Simulation summary

At the LDA+U level, a neutral I interstitial in RbFeO6I (space group P312) (27-atom cell) (remark: doubtful: the moment doesn't fit the electron count, so bands are partly filled on this k-mesh) shows a calculated width of the largest electronic gap close to EF of 0.842 eV and a calculated energy of the lowest unoccupied state relative to the highest occupied state of 0.000 eV. According to r2SCAN meta-GGA, Ti2CF2 (space group P-3m1) has a N(E) within ~0.4 eV of EF of 0.319 states/eV per atom. According to DFT-LDA, BGa4P5(11-20) surface (space group R3m) (7.4 Å thin film) has an electron affinity of 4.46 eV. At the GGA-PBEsol level, HfZr2Fe6Al3 (space group Immm) shows an atomic volume of 13.3 Å³/atom. According to MACE-MPA-0 (machine-learned potential), NbPd2(100) surface (space group I4/mmm) (5.0 Å thin film) has a specific surface energy of 2.09 J/m². At the AM05 level, the (11-20) surface of La2CuZnSi2 (space group P-6m2) (4.2 Å film) shows a N(E) within ~0.2 eV of EF of 0.871 states/eV per atom. According to r2SCAN meta-GGA, Zr3Hf3GeSi2 (space group P-62m) has an atomic volume of 19.5 Å³/atom. At the GGA-PBEsol level, La3As2S (space group P-3m1) shows a C33 of 110.3 GPa, a C44 of 62.93 GPa, a νH of 0.261, a longitudinal acoustic velocity (polycrystalline average) of 4.700 km s⁻¹, a polycrystalline shear wave velocity of 2.675 km s⁻¹ and a Debye temperature derived from elastic moduli of 294.4 K. According to rev-vdW-DF2, Mo2ReS6Se4W2 (space group Cm) has a formation energy of -0.73 eV per atom. At the TM level, a (100) thin film of Ag4PdSn (~9 Å thick, indexed on the ordered crystal's axes, outermost Ag replaced by Ni) shows a work function φ of 4.76 eV. According to r2SCAN meta-GGA, neutral Y_In in AuInPdY (space group F-43m) (cell size N_atoms = 32) has an average outward displacement of the defect's nearest neighbors of -0.042 Å and a maximum host-atom displacement Δr_max of 0.078 Å. According to r2SCAN+D3(BJ), neutral V_S in ordered MoS0.5Se1.5 (space group P3m1) (24-atom cell, chemical potentials of the pure elements) has a formation energy E_f of 3.65 eV. At the GGA-PBEsol level, the (100) surface of VGe2 (space group I4/mmm) (4.9 Å film) shows a work function φ of 4.66 eV. When undoped TeO2 (α, P41212) is measured, the optical gap is 3.75 eV. At the RS-DDH level, Ru_Te in α-tellurium dioxide (1 out of 8) shows a calculated width of the largest electronic gap close to EF of 2.184 eV, a calculated energy of the lowest unoccupied state relative to the highest occupied state of 2.184 eV, a total spin magnetic moment of the cell of 2 Bohr magnetons and a largest atomic spin magnetic moment of 1.565 Bohr magnetons. At the r2SCAN-L level, a neutral V vacancy in VCr3 (space group P4/mmm) (32-atom cell) shows a N(E) within ~0.4 eV of EF of 0.820 states/eV per atom. At the HSE06 hybrid DFT level, a neutral La-on-Zn antisite (14-fold site) in La4PtZn3 (space group P4/mmm) (32-atom cell) shows a N(E) within ~0.4 eV of EF of 0.700 states/eV per atom.